We ran DFT-HSE06 on Ga on Mg's site next to N on O's site in MgO [Fm-3m] (charge -1, spin 1/2, about C4v symmetry, nucleus: N with 1 Ga at 1.90 Å and 5 Mg at 2.08 to 2.10 Å, part of the defect, 1.9 Å from the atom with the most spin) (remark: this charge is never the stable one) and found that its spin-up minus spin-down p occupation in the atom's PAW sphere is 0.044 electrons.

When interstitial O in hexagonal La2O3 [P-3m1] (net spin 1 μB at charge +1 and 0 μB at charge 0) is calculated with DFT-r2SCAN (remark: one charge is never the lowest (negative U); one charge would lose its carrier to a band; the host itself traps this carrier about as well; this method missed its lab check), the (+1/0) donor level above the valence band is -0.03 eV and the (+1/0) donor level below the conduction band is 4.25 eV.

We ran HSE06 ΔSCF on r2SCAN+rVV10 geometries on a Cl atom (bonded to Sn; accepting an H bond from O; one of 2 alike) of intact adsorbed SnCl2 on α-cristobalite SiO2(101) with 4.9 single silanols per nm² (coverage 0.61 per nm²) (remark: its lab check passed, but had no case like this) and found that its binding energy E_b of the chlorine 2p3/2 level with respect to the vacuum level of the surface without adsorbates (calibrated to one measured line) is 204.35 eV.

We ran RPBE//rev-vdW-DF2 on Si3H8* → SiH3SiHSiH3* + H* on Si-terminated C54-TiSi2(111) with preadsorbed CH3CH(CH3)O at 4.4 nm⁻² (1.36 nm² cell) (remark: the surface itself rearranges; the layer rearranges into a lower form than its reference; an adsorbed state may be short-lived; it may split as it lands; the layer has a lower arrangement that the search missed; counts from the reactant's rearranged layer; the top may be too high, as its layer is in a higher form than the reactant's; the search may have missed a lower arrangement of the layer; the reactant is unbound in this method, so this means little) and found that its activation energy from the adsorbed reactant is 3.21 eV.

When a Si atom (bonded to 4 O at 1.62 to 1.64 Å; 5.4 Å from the defect's centre; 4.0 Å into the amorphous SiO2 from the other interface) at interstitial H (charge +1; 4.7 Å into the amorphous SiO2 from the interface) in a stack of SiO2 on Si(001) under 1.5% biaxial tension is calculated with PBEsol ΔSCF on HSE06 geometries (remark: atoms' shifts narrowly missed their lab check; one small model of the interface; the frozen core made Si's shifts 12% too large in test molecules; includes this model's interface dipole), the ΔBE(Si 2p) vs. the interior mean of defect-free Si is 4.68 eV, the initial-state contribution to the Si 2p core-level shift relative to the mean line position inside the defect-free Si is 2.38 eV and the Si 2p final-state shift, referenced to the mean peak position in the interior of the pristine Si is 2.30 eV.

We ran HSE06 on r2SCAN geometries on an In atom (neighbours O at 1.99, 2.15, 2.16 and 2.26 Å; H at 1.84 Å; nearest metal Ga at 3.01 Å; 1.84 Å from the defect) at an O vacancy holding one H (charge 0; as H on metal; the missing O was bonded to 2 In and 1 Zn; nearest metals In at 2.1 Å, Zn at 2.5 Å, In at 2.5 Å, Zn at 2.6 Å and Zn at 3.7 Å) in low-density amorphous structure of InGaZnO4 at 4.75 grams per cubic centimetre (remark: not checked against measurements; a learned potential made the glass; this method's Ga and In couplings were 30 to 70% too small in two measured radicals; the isotropic part lacks core polarization; this form is never the stable one in HSE06) and found that its isotropic part of the ¹¹⁵In hyperfine tensor is 112 MHz, its principal hyperfine parameter A_ii of ¹¹⁵In (smallest in magnitude) is 106 MHz, its ¹¹⁵In hyperfine coupling tensor principal component (intermediate in magnitude) is 107 MHz and its ¹¹⁵In A-tensor principal value (largest by absolute value) is 123 MHz.

When an In atom (bonded to 5 O; to 6 O without the defect; 2.61 Å from the defect) at an O vacancy holding one H (charge +1; as H on metal; the missing O was bonded to 4 In; nearest metals In at 1.9 Å, In at 2.1 Å, In at 2.4 Å, In at 2.6 Å and In at 3.3 Å) in amorphous In-Zn oxide (In:Zn = 2:1) is calculated with DFT-r2SCAN (remark: such values missed their lab check, which had only other elements; a learned potential made the glass; the sign means little, as η is near 1), the nuclear quadrupole interaction constant C_Q(¹¹⁵In) is -200 MHz and the quadrupole asymmetry parameter η is 0.95.

We ran RPBE//rev-vdW-DF2 on the reaction MoH2(Cp)* → MoH2* + (Cp)* on Si-terminated Mo5Si3(110) (remark: the saddle has no imaginary mode on a rigid slab; the barrier may be far too high, as the path may not begin at the reactant's lowest pose) and found that its activation energy from the adsorbed reactant is 2.61 eV.

When a Zn atom (bonded to 4 O at 1.90 to 2.02 Å) in amorphous In-Ga-Zn oxide (In:Ga:Zn = 2:1:2) (defect-free, quenched sample 5) is calculated with r2SCAN with semicore states (remark: such values missed their lab check; a learned potential made the glass), the nuclear quadrupole coupling constant C_Q of ⁶⁷Zn is 16.3 MHz.

We ran spin-polarized r2SCAN+rVV10 on geometries relaxed without spin on the Cr(001)/P4mm-PbZr0.5Ti0.5O3(001)/Cr(001) junction in short circuit (17 cation planes thick, ending in PbO, ordered alloy, bcc Cr strained to fit the film, abrupt single-domain model) (remark: the same calculation in r2SCAN+rVV10 missed its lab check; sensitive to spin; a band edge is near the Fermi level in r2SCAN+rVV10, so carriers may spill into the film; electrons in the film probably pin an interface's barrier; includes any change in the interface's bonding) and found that its switching-induced shift of the electron injection barrier (P away from minus toward the electrode) is -0.15 eV.

We ran rev-vdW-DF2 on MoH2Cp2 adsorbed on Si-terminated tetragonal MoSi2(112) precovered with 4.8 CH3 per nm² (1.65 nm² cell) (remark: a rough estimate, and no saddle) and found that its energy barrier for the molecule to penetrate the adlayer, relative to the gas phase is 0.30 eV.

We ran DFT-r2SCAN on layered hexagonal AlN alloyed with Sr and Ti (4.17% and 4.17% of the cation sublattice, respectively), flat layers imposed (stress-free, one quasi-random Al44Sr2Ti2N48 cell) (remark: the same calculation in HSE06 missed its lab check) and found that its theoretical band-gap energy (counting any defect levels) is 1.82 eV.

When the aqueous cleavage of the Zr-O bond of ZrF3-OZr(OH)3 (a cluster model of ZrO2) by acid hydrolysis with H3O⁺ (3 further explicit waters, etchant at 1 mol/L, hydrolysis) is calculated with PBE0-D3(BJ)/SMD//B3LYP-D4 (remark: this method missed its lab check; the metal has fewer neighbors than in many solids, so may react far more easily than its film; the metal may hold too few waters; ωB97M-V's barriers on metals are below measured ones; forms with a further bridge, which can be much lower, were left out), the Δ‡G at 25 °C (greatest increase from the reactants or any preceding local minimum) is 51.5 kJ mol⁻¹ and the log10 of the Eyring rate constant per bond (s⁻¹) at 25 °C and 1 M etchant is 3.8.

When the vapor-phase ligand metathesis of BBr3 with TiCl4 giving BBr2Cl and TiBrCl3 is calculated with transition-state theory with Eckart tunneling on PW6B95-D3(BJ)//ωB97X-D3(BJ) (remark: not checked against measurements), the log10 k at 100 °C (high-pressure limit, k in cm³ molecule⁻¹ s⁻¹) is -19.1, the log10 k at 200 °C (high-pressure limit, k in cm³ molecule⁻¹ s⁻¹) is -18.1, the log10 k at 300 °C (high-pressure limit, k in cm³ molecule⁻¹ s⁻¹) is -17.5 and the log10 k at 400 °C (high-pressure limit, k in cm³ molecule⁻¹ s⁻¹) is -17.1.

We ran HSE06 on r2SCAN geometries on an O atom (bonded to 3 Ga; 2.84 Å from the defect) at an O vacancy holding two H (charge +2; as one H on metal and a hydroxyl; the missing O was bonded to 1 In, 1 Ga and 2 Zn; nearest metals Zn at 1.9 Å, Zn at 2.0 Å, Ga at 2.2 Å, In at 2.4 Å and Ga at 3.5 Å) in amorphous indium gallium zinc oxide with an atomic ratio of In:Ga:Zn = 1:4:1 (remark: such values missed their lab check; a learned potential made the glass; the structure isn't a minimum in HSE06) and found that its oxygen-17 quadrupolar coupling C_Q is 5.38 MHz.

We ran rev-vdW-DF2 on the reaction CH3CC* → CH2CC* + H* on Al/Cu-terminated θ-CuAl2(101) and found that its r(C···H) of the scissile bond in the transition structure is 1.61 Å, its ν‡ (magnitude of the imaginary frequency, fixed slab) is 1125 1/cm, its net Bader charge of the adsorbate at the transition state is -2.68 e and its ZPE(TS) − ZPE(reactant state) is -0.15 eV.

When a substitutional Re impurity at the Si site (Re_Si) in orthorhombic IrSi [Pnma, orthorhombic] is calculated with PBEsol on r2SCAN geometries (remark: not checked against measurements), the solution energy of Re relative to bulk Re and bulk Si is 3.44 eV.

We ran RPBE ΔSCF on r2SCAN+rVV10 geometries on an O atom (bonded to C, and to Mo of the surface; one of 2 alike) of intact adsorbed dicobalt hexacarbonyl tert-butylacetylene on bare Mo(110) (coverage 0.65 per nm²) (remark: its lab check passed, but had no case like this; partly dissociated, with a bond stretched by over 18%) and found that its BE(O 1s) relative to the Fermi edge with single-line experimental calibration is 530.74 eV.

When Al(CH3)3 adsorbed on Al/Ir-terminated IrAl(110) precovered with 2.9 CH2CHCH2 per nm² (1.02 nm² cell) is calculated with rev-vdW-DF2 (remark: a bond is so stretched that an adsorbate may be little more than its pieces; an adsorbed state may be short-lived; it may split as it lands), the net QTAIM charge on the adsorbate is 0.34 e, the adsorption-induced work function change is 0.21 eV and the upper end of the adsorbate's harmonic vibrational spectrum is 3024 1/cm.

We ran ωB97M-V//r2SCAN+rVV10 on Zr(NMe2)4 adsorbed on bare GaAs(110) (coverage 0.74 per nm², intact) (remark: the same calculation in r2SCAN+rVV10 missed its lab check) and found that its adsorption energy (negative if bound) is -2.33 eV.

When a suspended 0.62 nm diameter [100]-oriented nanowire of cubic HfN [Fm-3m, cubic] (12 atoms per repeat, as Hf6N6) is calculated with RPBE on rescaled r2SCAN geometries (remark: not checked against measurements), the formation energy per atom relative to the parent bulk crystal at 0 K is 0.800 eV atom⁻¹ and the excess energy per unit nominal surface area at 0 K is 1.71 J/m2.

We ran RPBE//rev-vdW-DF2 on the reaction Al(C2H5)(EtCp)* → Al(C2H5)* + (EtCp)* on Al/Ru-terminated RuAl(110) (remark: this method puts whole depositions too far uphill; an adsorbate's ring lies on the surface, and has nearly left its metal) and found that its surface reaction energy ΔE, each adsorbate in its own cell is -0.57 eV.

We ran LAK on r2SCAN geometries on aluminum-doped ZnSe (F-43m) with a dopant concentration of 6.9×10²⁰ atoms/cm³ (3.12% of the zinc replaced) (periodic array of neutral dopants, at the undoped r2SCAN lattice, no spin-orbit coupling) (remark: the same calculation in HSE06 missed its lab check) and found that its rigid-band blue shift of the absorption edge of the undoped host at the same electron density is 1.198 eV, its Drude effective mass of the dopant-free host with as many conduction electrons, modelled with rigid bands is 0.399 mₑ and its ħω_p (unscreened, undoped host in the RBA, equal electron density) is 1.54 eV.

We ran LAK on r2SCAN geometries on a Ga atom (bonded to 4 O; 3.43 Å from the defect) at an O vacancy holding two H (charge +2; as one H on metal and a hydroxyl; the missing O was bonded to 1 In, 2 Ga and 1 Zn; nearest metals Ga at 1.8 Å, Ga at 2.3 Å, In at 2.4 Å, Zn at 2.8 Å and Ga at 3.4 Å) in amorphous indium gallium zinc oxide with an atomic ratio of In:Ga:Zn = 2:3:1 (remark: such values missed their lab check; a learned potential made the glass) and found that its ⁷¹Ga C_Q is -12.7 MHz.